Computed values

## InGaZnO$_4$ (No. 10), point defect S$_{\mathrm{O}}$, Ga and Zn ordered in rows, charge +3, spin 1/2, on the O site with 3 In and 1 Zn at a mean 2.12 Å, about C1 symmetry, nucleus: S with 1 O at 1.63 Å, 1 Zn at 2.37 Å and 1 In at 2.49 Å, part of the defect and with the most spin
r²SCAN on HSE06 geometries results
remark: this charge is never the stable one
³³S nuclear quadrupole coupling constant: 43.4 MHz
Voronoi atomic spin population ρ: 0.465 electrons

## a free-standing (101) film of 6 cation layers cut from tetragonal (P42/nmc) HfO2, indexed on a 3.6 × 3.6 × 5.2 Å cell, 1×2 cell, bare, doped with 1 Si for Hf per 89 Å² cell, dopants in the outermost cation layer
PBEsol on r²SCAN+rVV10 geometries results
remark: not checked against measurements; the doped film is only metastable
silicon doping energy ΔE for film + SiO2 (α-cristobalite) → doped film + HfO$_2$ (monoclinic): 0.521 eV per Si
E$_{vac}$ offset change vs. undoped film (dopant-side face − far face): 0.56 eV

## Si$_2$ on Al-terminated Al$_3$Ta(110)
r²SCAN+rVV10//rev-vdW-DF2 results
remark: the same calculation in rev-vdW-DF2 missed its lab check
E$_f$ (vs. SiH$_4$(g), H$_2$(g)): 0.27 eV

## surface-fluorinated bixbyite In$_2$O$_3$(111) (3.4 F_br/nm²), surface In atom (bonded to 5 O; 1.5 Å below the surface's top heavy atom; one of 6 alike)
HSE06 ΔSCF on r²SCAN+rVV10 geometries results
remark: its lab check passed, but had no case like this; its calibration, in a metal, may not carry over
binding energy E$_b$ of the indium 3d5/2 level with respect to the vacuum level on a scale anchored to one measured peak: 450.33 eV

## wurtzite ZnO, point defect B$_{\mathrm{i}}$, atoms exchanged with reservoirs of the pure elements
rev-vdW-DF2 with HSE06 band edges results
remark: a lower state may be missing; an unsure finite-size correction; not checked against measurements
formation energy (E$_F$ = E$_g$/2): -1.01 eV
q minimizing the formation energy E$_f$(q) at E$_F$ = E$_g$/2 above the VBM: 3 e

## gaseous TeF4, name: tellurium tetrafluoride
ωB97M-V//ωB97X-D3(BJ) results
remark: not checked against measurements
first vertical ionization energy: 12.72 eV
adiabatic ionization energy: 12.20 eV
vertical electron affinity (VEA): 0.83 eV
first VDE of the corresponding monoanion: 4.26 eV

## gas-phase reaction Al(CH3CH(CH2)CH3)2(EtCp) → Al(CH3CH(CH2)CH3)(EtCp)(CH3) + CH3CHCH2
r²SCAN+rVV10//PBE0-D3(BJ) results
remark: not checked against measurements
molar enthalpy of reaction at 298 K: 83.2 kJ/mol

## TiN (100), bare, reaction [C2H3O2]* + Ru(dmbd)(CO)3 → [C2H3O2]Ru(dmbd)(CO)2* + CO (Ru(dmbd)(CO)3 = tricarbonyl(2,3-dimethylbutadiene)ruthenium) at a full inhibitor layer of acetic acid (bound by AcOH → C2H3O2* + ½ H2; 5.6 per nm²), in-plane cell area 1.78 nm²
r²SCAN+rVV10 results
remark: not checked against measurements; from a constrained structure, not a true saddle; its electronic state is in doubt
activation energy E$_a$ referenced to the adsorbed state: 4.24 eV